Task: estimate the r2SCAN+D3(BJ) result for C2H8FN4O4P [Cc, No. 9] (at p = 1.5 GPa).
Answer: maximum first-shell H–neighbour separation r_max 1.032 Å and change in cell volume -6.824 %